Computed values

CdNi₂Ta [P4/mmm] / HSE / volume: 15.0 A^3/atom
Si7C [Pm], +2% biaxial strain in the (100) plane / Tersoff (force field) / volume: 17.5 A^3/atom
fcc Ar, at p = 4.5 GPa / rVV10 / electron effective mass: 0.46 m_0 [experimental value: Ar (solid, Fm-3m) at ambient pressure: electron mass = 0.45 m_e (from Wannier series of methyl iodide impurity, impurity absorption spectra)]
Be₃PbS₃Se [Pmm2] / r²SCAN / mh* (harmonic average over directions): 0.519 m_0
HfPbS₃ [R-3] / GLLB-SC / computed min. direct gap: 2.789 eV
BaCuZn2 [Cmcm] / rSCAN / DOS within ~0.2 eV of EF: 0.458 states/eV per atom
As₂PtRb₄ [R-3m], at p = 1.5 GPa / r²SCAN / DOS within ~0.2 eV of EF: 0.955 states/eV per atom
ZrTiN2 [C2], -1.5% biaxial strain in the (010) plane / LDA / computed band gap: 0.00 eV
AlCd₃Pt₄ [I4/mmm] / optPBE-vdW (remark: doubtful) / bulk modulus K: 146 GPa
CdPd₃ [Pm-3m] / r²SCAN-L / volume: 16.3 A^3/atom
MoO₄Pt [Pnc2] / LDA / computed band gap: 0.00 eV
PdPtTa₆ [Pm-3], +0.8% axial strain in the [111] direction / BEEF-vdW / DOS within ~0.2 eV of EF: 1.077 states/eV per atom / E_strained − E_unstrained: 0.637 meV atom⁻¹ / uniaxial stress σ (positive in tension): 1.485 GPa
C₄H₅NO₃ [P2₁2₁2₁] / r²SCAN+D3(BJ) / computed min. direct gap: 4.633 eV
Mo₄Ti₃ [I4/mmm], +1.6% isotropic strain within the (001) plane / MS-PBEl / computed band gap: 0.00 eV
Co₇Cu₂Y₃ [R-3m] / GGA-PBEsol / magnetic moment: 0.56 μB/atom
ScTaO4 [Cmmm], -1% uniaxial strain along [010] / GGA-PBEsol (remark: without LO-TO splitting) / highest phonon wavenumber at q = 0 (without LO–TO splitting): 818 cm^-1